First-principles data

Calculations on ordered GeS₁.₂₅Te₀.₂₅Se₀.₅ (Cm, no. 8) (using the Sn₄S₅TeSe₂ cell parameters) with DFT (PBE) (remark: doubtful) yield an average DOS within approximately ±0.4 eV of the Fermi level of 0.296 states/eV per atom.
Calculations on TaWSSe₃ (P3m1, no. 156) (+1.5% (0001) biaxial strain) with r2SCAN+rVV10 yield an average DOS within approximately ±0.2 eV of the Fermi level of 0.406 states/eV per atom, a ΔE vs. the undeformed cell of 6.911 meV per atom and an average in-plane stress (tensile positive) of 3.529 GPa.
Calculations on rutile WO₂ (P4₂/mnm, no. 136) with DFT-LDA (remark: doubtful) yield an average DOS within approximately ±0.4 eV of the Fermi level of 0.259 states/eV per atom.
With LAK, we obtain for NbRuCuAl (Pmmm, no. 47) (remark: doubtful: it includes the strain energy of another functional's geometry) an E_form of -0.27 eV/atom.
Calculations on In₅Sb₄Bi (I4̄m2, no. 119) with HSE03 yield a theoretical VBM–CBM gap of 0.00 eV.
Calculations on ordered Hf₀.₇₅Zr₀.₂₅O₂ (I4̄2m, no. 121) (uniaxially strained by -2% along [001]) with DFT (PBEsol) yield an electron effective mass m* of 0.76 m_e.
Calculations on breithauptite (NiSb) (P6₃/mmc, no. 194) (+2% (0001) biaxial strain) with DFT (PBE) yield an average DOS within approximately ±0.2 eV of the Fermi level of 0.611 states/eV per atom, a ⟨vF⟩ of 5.505 10⁵ m/s, a ΔE vs. the undeformed cell of 8.698 meV per atom and an average in-plane stress (tensile positive) of 3.558 GPa.
Calculations on Zr₄Al₃C₆ (P6₃/mmc, no. 194) (uniaxially strained by +1.5% along [0001]) with DFT (PBEsol) yield an average volume per atom of 12.2 Å³ per atom.
Calculations on TiCoNiAl (P4mm, no. 99) with DFT (PBE) yield a total magnetic moment per atom of 0.20 μ_B/atom.
With DFT-LDA, we obtain for YScIn2N4 (P2/m) (+1% uniaxial strain along [100]) a theoretical lowest direct band-gap energy E_dir of 2.107 eV.
With r2SCAN meta-GGA, we obtain for CoPt₂NiSi₄ (Pm, no. 6) an avg. NN distance at the Ni site (10 neighbors) of 2.537 angstrom.
Calculations on VTe₄ (C2/c, no. 15) with r2SCAN+D3(BJ) yield an average volume per atom of 28.9 Å³ per atom.